DFT results

Task: estimate the r2SCAN meta-GGA result for an O atom (bonded to 1 In and 3 Zn; 3.52 Å from the defect) at an O vacancy with one H 2.1 Å away (charge -1; as H on metal; the missing O was bonded to 2 In and 2 Zn; the metals nearest to the vacant site are Zn at 1.7 Å, In at 2.0 Å, Zn at 2.3 Å, In at 2.6 Å and Zn at 2.6 Å) in amorphous oxide of In and Zn in the atomic ratio 1:3 (remark: such values missed their lab check; a learned potential made the glass; it may ionize in a larger cell; metals trap two of the electrons, and in HSE06 such forms are almost never as stable as charge +1).
Answer: electric quadrupole coupling constant C_Q of the O-17 nucleus -2.69 MHz and electric field gradient asymmetry parameter 0.71

Q: What does r2SCAN on HSE06 geometries give for Si on Hf's site next to Y on Hf's site in monoclinic HfO2 (P21/c) (charge 0, spin 1/2, about C1 symmetry, nucleus: Hf with 7 O at 2.05 to 2.23 Å, 2.16 Å from the atom with the most spin) (remark: a lower, rearranged state exists; the isotropic part lacks core polarization)?
A: The A_iso(¹⁷⁷Hf) is -9.91 MHz and the ¹⁷⁷Hf anisotropic hyperfine parameter b (A∥ = a + 2b) is -0.48 MHz.

Q: What does r2SCAN+rVV10//rev-vdW-DF2 give for the reaction CHCCCO* → CHCC* + CO* on Ir(100) (remark: not checked against measurements)?
A: The ΔrE for separately adsorbed species is -0.78 eV.

Q: What does HSE06 on r2SCAN geometries give for BP:Sn (F-43m, [Sn] = 1.3×10²¹ cm⁻³, 3.12% of the B sublattice) (periodic array of neutral dopants, at the undoped r2SCAN lattice, no spin-orbit coupling) (remark: this method missed its lab check)?
A: The Fermi energy EF above the valence-band maximum (VBM) is 2.056 eV, the m*e,opt is 0.405 m_e and the bare free-carrier plasmon energy is 2.13 eV.

Task: estimate the PBEsol on r2SCAN geometries result for titanium-site beryllium in Ti2AlC (#194) (remark: not checked against measurements).
Answer: solution energy of Be relative to bulk Be and bulk Ti 2.89 eV

Task: estimate the HSE06//r2SCAN+rVV10 result for single-layer MoS2 with 2.9 adsorbed H atoms per nm² (1.40 nm² cell) (remark: a rebuilt layer, which a real surface needn't reach).
Answer: vacuum-referenced valence-band maximum (VBM) of the slab -5.47 eV and E_LUMO − E_vac of the slab -4.04 eV

Q: What does DFT-LDA give for a BaTiO3–BaSnO3 perovskite superlattice with (110) orientation (1 and 1 cation planes in turn, stress-free, space group P4mm, pseudocubic axes a ≤ b) (remark: not checked against measurements)?
A: The average polar displacement of Ti along a is 0.000 angstrom, the polar displacement parallel to b averaged over titanium sites is 0.000 angstrom, the average polar displacement of Ti along c is 0.162 angstrom and the ionic polarization calculated from formal charges is 12.2 μC/cm².

Q: What does RPBE//rev-vdW-DF2 give for an adlayer of CuCp on Al/Cu-terminated θ-CuAl2(101) (1.41 nm² cell) (remark: not checked against measurements; at best metastable in rev-vdW-DF2; lies above a mixture of thinner and denser layers in rev-vdW-DF2)?
A: The adlayer formation energy per adsorbate at 2.1/nm², with bulk Cu, gaseous CH4 and gaseous H2 as reference states is 6.59 eV.